Simulation summary

According to PBEsol+DMFT, a neutral vacant S site (VS) (next to 3 Ti) in hafnium titanium sulfide HfTiS4 in P21/m (36-atom supercell) (remark: doubtful: differences from other cells or methods may come from unequal k-meshes, smearings or other settings) has a largest persistent d-electron local moment in the paramagnet of 0.464 μ_B and a largest instantaneous d-shell moment m_inst of 1.484 μ_B.
At the PBEsol+DMFT level, Cu incorporated on the Co sublattice (CuCo) in full-Heusler MnCo2Al (6.25% Cu doping) shows a largest persistent d-electron local moment in the paramagnet of 3.234 μ_B and a largest instantaneous d-shell moment m_inst of 3.454 μ_B.
According to PBEsol+DMFT, V substituting for Mn (site 2 of 4) in Mn13Si3 in Pm-3m (1 in 26) has a largest persistent d-electron local moment in the paramagnet of 2.482 μ_B and a largest instantaneous d-shell moment m_inst of 2.889 μ_B.
According to PBEsol+DMFT, the Sc-Ru-Ni compound Sc2RuNi in Fm-3m has a largest persistent d-electron local moment in the paramagnet of 0.088 μ_B, a largest instantaneous d-shell moment m_inst of 1.415 μ_B and a quasiparticle mass renormalization of 1.205.
At the PBEsol+DMFT level, Ni incorporated on the Zn sublattice (NiZn) in ilmenite-type zinc metasilicate (1-in-8 replacement) shows a largest persistent d-electron local moment in the paramagnet of 1.888 μ_B and a largest instantaneous d-shell moment m_inst of 1.917 μ_B.
At the PBEsol+DMFT level, Co2FeSi in Fm-3m shows a largest persistent d-electron local moment in the paramagnet of 2.516 μ_B and a largest instantaneous d-shell moment m_inst of 2.722 μ_B.
At the PBEsol+DMFT level, a (100) slab of Fe-Pd compound Fe4Pd5 in I4/mmm (8.0-Å-thick slab) shows a largest persistent d-electron local moment in the paramagnet of 2.752 μ_B and a largest instantaneous d-shell moment m_inst of 2.924 μ_B.
According to PBEsol+DMFT, Co5Pd3 in I4/mmm has a largest persistent d-electron local moment in the paramagnet of 1.624 μ_B and a largest instantaneous d-shell moment m_inst of 1.895 μ_B.
According to PBEsol+DMFT, the cesium strontium manganese bromide Cs2SrMnBr6 in P-3m1 has a largest persistent d-electron local moment in the paramagnet of 4.875 μ_B and a largest instantaneous d-shell moment m_inst of 4.888 μ_B.
At the PBEsol+DMFT level, a (100) slab of thallium copper bismuth chloride TlCuBiCl6 in C2 (3.5-Å-thick slab) shows a largest persistent d-electron local moment in the paramagnet of 0.049 μ_B, a largest instantaneous d-shell moment m_inst of 0.306 μ_B and a quasiparticle mass renormalization of 1.009.
According to PBEsol+DMFT, Pb incorporated on the As sublattice (PbAs) in SrFe2PAs in I4mm (1-in-5 replacement) has a largest persistent d-electron local moment in the paramagnet of 0.342 μ_B and a largest instantaneous d-shell moment m_inst of 1.760 μ_B.
At the PBEsol+DMFT level, a (110) slab of Mn-Fe-Ni compound MnFe2Ni in P4mm (5.2-Å-thick slab) shows a largest persistent d-electron local moment in the paramagnet of 3.753 μ_B and a largest instantaneous d-shell moment m_inst of 3.859 μ_B.
At the PBEsol+DMFT level, neutral interstitial Cu (Cu_i) in vacancy-ordered double perovskite potassium hexachlorotitanate (36-atom supercell) shows a largest persistent d-electron local moment in the paramagnet of 0.104 μ_B and a largest instantaneous d-shell moment m_inst of 1.220 μ_B.
According to PBEsol+DMFT, vanadium incorporated on the Ti sublattice in Heusler TiCo2Al in Fm-3m (1-in-8 replacement) has a largest persistent d-electron local moment in the paramagnet of 0.413 μ_B and a largest instantaneous d-shell moment m_inst of 1.802 μ_B.
According to PBEsol+DMFT, the palladium thallium hydride Pd3TlH in Pm-3m has a largest persistent d-electron local moment in the paramagnet of 0.014 μ_B and a largest instantaneous d-shell moment m_inst of 0.676 μ_B.
At the PBEsol+DMFT level, a (10-10) slab of iron cobalt germanide Fe2Co3Ge in P-3m1 (3.4-Å-thick slab) shows a largest persistent d-electron local moment in the paramagnet of 2.774 μ_B and a largest instantaneous d-shell moment m_inst of 2.923 μ_B.
According to PBEsol+DMFT, a (11-20) slab of molybdenum zinc indium fluoride MoZnInF6 in P312 (8.2-Å-thick slab) has a largest persistent d-electron local moment in the paramagnet of 2.874 μ_B and a largest instantaneous d-shell moment m_inst of 2.968 μ_B.
At the PBEsol+DMFT level, the (110) surface of TiPd2Zn3 in P4mm (6.7 Å film) shows a largest persistent d-electron local moment in the paramagnet of 0.685 μ_B, a largest instantaneous d-shell moment m_inst of 1.825 μ_B and a quasiparticle mass renormalization of 1.336.
According to PBEsol+DMFT, Fe incorporated on the Cd sublattice (FeCd) in rock-salt cadmium selenide (1-in-16 replacement) has a largest persistent d-electron local moment in the paramagnet of 3.298 μ_B and a largest instantaneous d-shell moment m_inst of 3.365 μ_B.
At the PBEsol+DMFT level, the Mn-Co-Ga compound MnCo3Ga2 in P-3m1 shows a largest persistent d-electron local moment in the paramagnet of 3.370 μ_B and a largest instantaneous d-shell moment m_inst of 3.565 μ_B.
According to PBEsol+DMFT, Ca2Co3O8 in C2/m has a largest persistent d-electron local moment in the paramagnet of 0.975 μ_B and a largest instantaneous d-shell moment m_inst of 1.556 μ_B.
According to PBEsol+DMFT, the copper molybdenum chloride Cu2MoCl6 in R3 has a largest persistent d-electron local moment in the paramagnet of 2.176 μ_B and a largest instantaneous d-shell moment m_inst of 2.594 μ_B.
According to PBEsol+DMFT, a neutral vacant Ir site (VIr) (4-fold site) in magnesium iridium cobalt boride Mg2Ir5CoB2 in P4/mbm (40-atom supercell) has a largest persistent d-electron local moment in the paramagnet of 1.638 μ_B and a largest instantaneous d-shell moment m_inst of 1.939 μ_B.
According to PBEsol+DMFT, a neutral vacant Sb site (VSb) (site 2 of 2) in manganese palladium antimonide MnPd12Sb3 in P4/mmm (32-atom supercell) has a largest persistent d-electron local moment in the paramagnet of 4.121 μ_B and a largest instantaneous d-shell moment m_inst of 4.191 μ_B.